transition-state theory on PBEsol with r2SCAN+rVV10's prefactor run on single Y adatom on the Au(100) surface (remark: the same calculation in r2SCAN+rVV10 missed its lab check on barriers; the adatom is metastable, as it's lower once it enters or rearranges the surface) finished: rate per path of hopping in the easiest direction (25 °C) = 0.086 s⁻¹, rate per path of hopping in the easiest direction (100 °C) = 44 s⁻¹, rate per path of hopping in the easiest direction (250 °C) = 54000 s⁻¹, rate per path of hopping in the easiest direction (400 °C) = 2.8e+06 s⁻¹
transition-state theory on RPBE run on single Ni self-adatom on Ni(111) under 3% biaxial compression (remark: not checked against measurements; only a scale, as the barrier is under 3 kT) finished: rate per path of hopping in the easiest direction (100 °C) = 1.8e+11 s⁻¹, rate per path of hopping in the easiest direction (250 °C) = 3.8e+11 s⁻¹, rate per path of hopping in the easiest direction (400 °C) = 5.6e+11 s⁻¹
transition-state theory on r2SCAN+rVV10 run on H/α-quartz SiO2(0001) (single adatom, bare siloxane-terminated surface) (remark: this method missed its lab check on barriers; the prefactor is assumed, and may be tenfold off; only a scale, as the barrier is under 3 kT) finished: rate per path of hopping in the easiest direction (25 °C) = 4.2e+12 s⁻¹, rate per path of hopping in the easiest direction (100 °C) = 5.7e+12 s⁻¹, rate per path of hopping in the easiest direction (250 °C) = 8.7e+12 s⁻¹, rate per path of hopping in the easiest direction (400 °C) = 1.2e+13 s⁻¹
transition-state theory on r2SCAN+rVV10 with PBEsol's prefactor run on one Ti atom adsorbed on the Pt(111) slab with an applied equibiaxial tensile strain of 3% (remark: not checked against measurements; the slab's magnetism may be an artefact) finished: rate per path of hopping in the easiest direction (25 °C) = 640000 s⁻¹, rate per path of hopping in the easiest direction (100 °C) = 1.5e+07 s⁻¹, rate per path of hopping in the easiest direction (250 °C) = 5.6e+08 s⁻¹, rate per path of hopping in the easiest direction (400 °C) = 4.1e+09 s⁻¹
transition-state theory on RPBE with r2SCAN+rVV10's prefactor run on single Mg adatom on the Ta(100) surface (remark: the same calculation in r2SCAN+rVV10 missed its lab check on barriers) finished: rate per path of hopping in the easiest direction (25 °C) = 760000 s⁻¹, rate per path of hopping in the easiest direction (100 °C) = 1.9e+07 s⁻¹, rate per path of hopping in the easiest direction (250 °C) = 7.3e+08 s⁻¹, rate per path of hopping in the easiest direction (400 °C) = 5.6e+09 s⁻¹
transition-state theory on r2SCAN+rVV10 run on single Pd adatom on the Mo(211) surface (remark: this method missed its lab check on barriers; the slab's magnetism may be an artefact) finished: rate per path of hopping in the easiest direction (25 °C) = 1.2e+07 s⁻¹, rate per path of hopping in the easiest direction (100 °C) = 1.3e+08 s⁻¹, rate per path of hopping in the easiest direction (250 °C) = 1.9e+09 s⁻¹, rate per path of hopping in the easiest direction (400 °C) = 8.2e+09 s⁻¹
transition-state theory on RPBE with r2SCAN+rVV10's prefactor run on single Sn adatom on the Ir(100) surface (remark: the same calculation in r2SCAN+rVV10 missed its lab check on barriers) finished: rate per path of hopping in the easiest direction (25 °C) = 100 s⁻¹, rate per path of hopping in the easiest direction (100 °C) = 13000 s⁻¹, rate per path of hopping in the easiest direction (250 °C) = 3.1e+06 s⁻¹, rate per path of hopping in the easiest direction (400 °C) = 6.4e+07 s⁻¹
transition-state theory on r2SCAN+rVV10 with PBEsol's prefactor run on a single Pt adatom on Rh(111) (remark: this method missed its lab check on barriers; the slab's magnetism may be an artefact) finished: rate per path of hopping in the easiest direction (25 °C) = 6.2e+08 s⁻¹, rate per path of hopping in the easiest direction (100 °C) = 3e+09 s⁻¹, rate per path of hopping in the easiest direction (250 °C) = 1.8e+10 s⁻¹, rate per path of hopping in the easiest direction (400 °C) = 4.7e+10 s⁻¹
transition-state theory on PBEsol with r2SCAN+rVV10's prefactor run on single Y adatom on the Cu(100) surface (remark: the same calculation in r2SCAN+rVV10 missed its lab check on barriers) finished: rate per path of hopping in the easiest direction (25 °C) = 1.7e+07 s⁻¹, rate per path of hopping in the easiest direction (100 °C) = 1.7e+08 s⁻¹, rate per path of hopping in the easiest direction (250 °C) = 2.5e+09 s⁻¹, rate per path of hopping in the easiest direction (400 °C) = 1.1e+10 s⁻¹
transition-state theory on PBEsol run on single Cr adatom on the Ru(10-10) surface (remark: the same calculation in r2SCAN+rVV10 missed its lab check on barriers) finished: rate per path of hopping in the easiest direction (25 °C) = 1.7e+09 s⁻¹, rate per path of hopping in the easiest direction (100 °C) = 8e+09 s⁻¹, rate per path of hopping in the easiest direction (250 °C) = 4.8e+10 s⁻¹, rate per path of hopping in the easiest direction (400 °C) = 1.3e+11 s⁻¹
transition-state theory on RPBE run on a single Pt adatom on Al(111) under 1.5% of biaxial tension (remark: not checked against measurements; the adatom is metastable, as it's lower once it enters or rearranges the surface; the prefactor is assumed, and may be tenfold off; only a scale, as the barrier is under 3 kT) finished: rate per path of hopping in the easiest direction (100 °C) = 5.4e+11 s⁻¹, rate per path of hopping in the easiest direction (250 °C) = 1.6e+12 s⁻¹, rate per path of hopping in the easiest direction (400 °C) = 3.2e+12 s⁻¹
transition-state theory on RPBE with r2SCAN+rVV10's prefactor run on single Al adatom on the W(100) surface (remark: the same calculation in r2SCAN+rVV10 missed its lab check on barriers) finished: rate per path of hopping in the easiest direction (25 °C) = 3.1e-09 s⁻¹, rate per path of hopping in the easiest direction (100 °C) = 6.2e-05 s⁻¹, rate per path of hopping in the easiest direction (250 °C) = 5.1 s⁻¹, rate per path of hopping in the easiest direction (400 °C) = 2700 s⁻¹
transition-state theory on r2SCAN+rVV10 run on single Mg adatom on clean InP(110) (remark: this method missed its lab check on barriers; the adatom is metastable, as it's lower once it enters or rearranges the surface; the prefactor is assumed, and may be tenfold off) finished: rate per path of hopping in the easiest direction (25 °C) = 1.1 s⁻¹, rate per path of hopping in the easiest direction (100 °C) = 410 s⁻¹, rate per path of hopping in the easiest direction (250 °C) = 350000 s⁻¹, rate per path of hopping in the easiest direction (400 °C) = 1.5e+07 s⁻¹
transition-state theory on HSE06//r2SCAN+rVV10 with r2SCAN+rVV10's prefactor run on single Ge adatom on clean GaN(10-10) (remark: the same calculation in r2SCAN+rVV10 missed its lab check on barriers; the adatom is metastable, as it's lower once it enters or rearranges the surface; assumes that the spin changes freely along the path) finished: rate per path of hopping in the easiest direction (25 °C) = 380 s⁻¹, rate per path of hopping in the easiest direction (100 °C) = 40000 s⁻¹, rate per path of hopping in the easiest direction (250 °C) = 7.9e+06 s⁻¹, rate per path of hopping in the easiest direction (400 °C) = 1.5e+08 s⁻¹